Calculated properties

compound	case	method	average length of the bonds to the host lattice formed by indium in the topmost atomic plane [angstrom]	avg. In-host bond length (In in atomic layer 2) [angstrom]	mean In–host bond length d_avg at a site in the third atomic layer [angstrom]	mean length of the In atom's bonds to the host (in the fourth atomic layer) [Å]	average In–host bond length for In in the sixth atomic layer [angstrom]
bare GaN (10-10) slab subjected to −3.0% in-plane strain	neutral In atom on Ga's site, slab model with a 1.24 nm² lateral cell	r²SCAN+rVV10	2.08	2.10	2.10	2.09	2.08